DFT results

When NiAu5Pd2 (C222) is calculated with vdW-DF-cx (remark: doubtful: it includes the strain energy of another functional's geometry), the formation energy is 0.01 eV/atom.
When LaAuO (P4/nmm) is calculated with mBEEF, the formation energy is -2.46 eV/atom.
We ran DFT-LDA on Pb8S3Se4Te (R3m) (remark: doubtful: it includes the strain energy of another functional's geometry) and found that its formation energy is -0.49 eV/atom.
We ran r2SCAN meta-GGA on Mg3ZnO4 (R-3m) and found that its formation energy is -2.67 eV/atom.
When BaGaAlSe4 (P4/nbm) is calculated with HSE06 hybrid DFT, the formation energy is -1.37 eV/atom.
When In5GaAs2Bi4 (C2) is calculated with r2SCAN+D3(BJ)-ATM+SOC, the formation energy is -0.11 eV/atom.
We ran DFT-LDA on Ba3Sr (I4/mmm) and found that its formation energy is 0.02 eV/atom.
We ran PET-MAD-S 1.6 (machine-learned potential) on AgCuAl2 (Cmme) and found that its formation energy is -0.04 eV/atom.
When Ca2Ti2SnSiO10 (C2) is calculated with r2SCAN meta-GGA, the formation energy is -2.99 eV/atom.
We ran HSE06 hybrid DFT on BaY2Si6 (R-3m) (remark: doubtful: it includes the strain energy of another functional's geometry) and found that its formation energy is -0.39 eV/atom.
We ran r2SCAN+SOC on CsZnGaF6 (P312) and found that its formation energy is -2.88 eV/atom.
We ran DFT (PBEsol) on InGaAl2Sb4 (Pmm2) and found that its formation energy is -0.10 eV/atom.
When Ag4O3 (I41/amd) is calculated with MACE-MPA-0 (machine-learned potential), the formation energy is -0.20 eV/atom.
When La2AlSi2 (Immm) is calculated with r2SCAN meta-GGA, the formation energy is -0.69 eV/atom.
We ran r2SCAN+rVV10 on Sr3PbTe4 (Pmmm) (remark: doubtful: it includes the strain energy of another functional's geometry) and found that its formation energy is -1.64 eV/atom.
We ran optB88-vdW on Pb5STe4 (C2/m) and found that its formation energy is -0.55 eV/atom.
When Ti4TaRu3Al2 (P4mm) is calculated with AM05 (remark: doubtful: it includes the strain energy of another functional's geometry), the formation energy is -0.47 eV/atom.
When Sr2TeI2 (P-3m1) is calculated with r2SCAN+D4, the formation energy is -2.13 eV/atom.
When Mg6SSe2Te3 (Pm) is calculated with PBEsol+D3(BJ) (remark: doubtful: it includes the strain energy of another functional's geometry), the formation energy is -0.99 eV/atom.
When Ca3Zn3BiAs2H3 (R3) is calculated with PET-OMat-S (machine-learned potential), the formation energy is -0.55 eV/atom.
When Mo2Si (I4/mmm) is calculated with DFT-LDA, the formation energy is -0.19 eV/atom.
We ran r2SCAN meta-GGA on Mo2Pt3Ni (P-6m2) and found that its formation energy is -0.11 eV/atom.
When Na2Pd3Se4 (Fmmm) is calculated with r2SCAN meta-GGA, the formation energy is -0.66 eV/atom.
When CaCu2Zn2B (P4/mmm) is calculated with OFR2, the formation energy is -0.07 eV/atom.